Ga₂Ag₁₀Sr (space group No. 69) by r2SCAN -> ρ × λ (worst axis) 18.8 ×10⁻¹⁶ Ω m²
Sc6Ru5Pt (space group Immm) by r2SCAN -> ρ × λ (worst axis) 10.5 ×10⁻¹⁶ Ω m²
PdScSb (space group No. 186) by r2SCAN -> ρ × λ (worst axis) 210 ×10⁻¹⁶ Ω m²
AlGaPt₂La (space group No. 129) by r2SCAN -> ρ × λ (worst axis) 28.1 ×10⁻¹⁶ Ω m²
Ga₄Rh₅Sc (space group No. 123) by r2SCAN -> ρ × λ (worst axis) 30.1 ×10⁻¹⁶ Ω m²
Sn₄Li₅Na (space group No. 160) by r2SCAN -> ρ × λ (worst axis) 38.4 ×10⁻¹⁶ Ω m²
Cr₂Zr₂Si₂C (space group No. 12) by r2SCAN -> ρ × λ (worst axis) 35.5 ×10⁻¹⁶ Ω m²
PbPd₅P (space group No. 123) by r2SCAN -> ρ × λ (worst axis) 16.2 ×10⁻¹⁶ Ω m²